Calculated properties

We ran DD-PBE0 on HSE06 geometries on a complex of a Ge substitutional and Fe in an interstitial position (Ge_Si–Feᵢ) in diamond cubic Si (charge +1, spin 3/2, about Cs symmetry, nucleus: Si with 3 Si at 2.35 Å and 1 Ge at 2.39 Å, 4.62 Å from the atom with the most spin) and found that its local spin population from Voronoi analysis is 0.008 electrons.